With PET-MAD-S 1.6 (machine-learned potential), we obtain for a (010) slab of orthorhombic NbCoAs in Pnma (film thickness 7.4 Å) a surface formation energy of 2.2 J m-2.
With MACE-MPA-0 (machine-learned potential), we obtain for the (101) surface of Zr4CuAs in P4/mcc (6.2 Å film) a surface formation energy of 1.5 J m-2.
With HSE06+D3(BJ), we obtain for PdNb2Se3S3 in Cm (remark: doubtful: it includes the strain energy of another functional's geometry) a mixing energy relative to PdNb$_{2}$S$_{6}$ and PdNb$_{2}$Se$_{6}$ in the C2/m structure of 0.026 meV atom⁻¹.
Calculations on a (110) slab of tetragonal MgCo$_{5}$Ga$_{4}$ in P4/mmm (film thickness 6.1 Å) with r2SCAN (remark: doubtful) yield a work function φ of 4.5 eV.
Calculations on cubic Sn$_{7}$C in P$\bar{4}$3m with r2SCAN yield a density of states within about 0.4 eV of the Fermi energy of 0.319 states/eV per atom and an enthalpy of mixing ΔH$_{mix}$ with respect to pure Fd$\bar{3}$m tin and Fd$\bar{3}$m carbon of 410.7 meV atom⁻¹.
Calculations on rock-salt plutonium bismuthide with PBEsol+SOC (remark: not the ground state) yield a magnetization M of 2.4 μB per atom.
With r2SCAN+D3(BJ)-ATM, we obtain for the (001) surface of ScPdIn2 in Cmcm (14.5 Å film) a work function φ of 4.1 eV.
Calculations on the (0001) surface of Ru4Co in R-3m (10.6 Å film) with PBEsol (remark: doubtful) yield a magnetization M of 0.2 μB per atom.
With SevenNet-0 (machine-learned potential), we obtain for a Re atom occupying a Si lattice site (ReSi) in hexagonal pentaniobium trisilicide (substituted fraction x = 1/12) a substitution energy of 1.6 eV.
With HSE06, we obtain for V$_{2}$GaC MAX phase (remark: doubtful: it includes the strain energy of another functional's geometry) an E$_{form}$ of -0.6 eV/atom.
With mBEEF, we obtain for trigonal BaRhO$_{6}$I in P312 a directional harmonic mean hole mass ⟨1/m$_{h}$*⟩⁻¹ of 4.408 m_e.
With PBEsol, we obtain for a neutral Se vacancy in a sheet of Ni5GaSe2 (32-atom cell) (remark: doubtful) a work function φ of 4.9 eV.
Measurements on PdTe (P63/mmc) find a band gap of 0 eV (NiAs type, a metal, no gap). With WC, we obtain for kotulskite (PdTe) in P63/mmc a theoretical band gap of 0.0 eV.
Calculations on a neutral vanadium antisite on the Ga site in tetragonal VMnGa in I4mm (supercell of 27 atoms) with LDA yield a density of states within about 0.4 eV of the Fermi energy of 0.786 states/eV per atom.
With HSE06, we obtain for AgMnInTe3 in P1 a theoretical largest gap near E$_{F}$ of 1.277 eV, a theoretical energy gap between occupied and unoccupied states of 1.277 eV and a largest atomic spin magnetic moment of 4.464 μ_B.
Calculations on a film with its surfaces parallel to the (100) planes of VWRu (thickness of about 8 Å, with substitution of the outermost Ru by Os) with PBEsol+DMFT yield a maximum PM-phase persistent d-shell moment of 0.301 μ_B, a largest unscreened (instantaneous) d-shell local moment of 1.895 μ_B and a QP mass enhancement of 1.138.
With optB88-vdW, we obtain for tetragonal YRu$_{2}$GeSi in I4mm a density of states within about 0.2 eV of the Fermi energy of 0.500 states/eV per atom.
With HSE06, we obtain for Cd substituting for Al in C11b Cr2Al in I4/mmm (1 in 9) a substitution energy of 2.2 eV.
As measured, ZnSe0.5Te0.5 (alloy, F-43m) has a band gap of 2.3 eV. Calculations on Zn2SeTe in I-42d with PBEsol yield a theoretical E$_{g}$ (direct) of 1.156 eV.
With r2SCAN, we obtain for Bi substituting for Ge (site 4 of 5) in Ge5Si3C6 in Cm (1 in 15) a substitution energy of 3.6 eV.
With PBEsol, we obtain for a neutral Sc vacancy (VSc) in tetragonal Sc$_{4}$MoAl$_{3}$ in I4/mmm (32-atom supercell, elemental reference states) a defect formation energy of 2.9 eV.
With r2SCAN, we obtain for SrAu8Ag3 in Cm an a of 9.535 Å, a unit-cell edge length b of 5.498 Å, a unit-cell edge length c of 9.651 Å and a β (conventional cell) of 109.3 deg.
Calculations on an Ir atom occupying a Ta lattice site (IrTa) in M'-type yttrium orthotantalate (substituted fraction x = 1/4) with PBEsol yield a total spin moment per cell of 2 μ_B and a largest atomic spin magnetic moment of 0.848 μ_B.
With HSE06, we obtain for a Cd atom occupying a Ga lattice site (CdGa) in monoclinic Na$_{5}$GaGe$_{2}$ in P2$_{1}$/m (substituted fraction x = 1/4) a theoretical largest gap near E$_{F}$ of 0.303 eV and a theoretical energy gap between occupied and unoccupied states of 0.000 eV.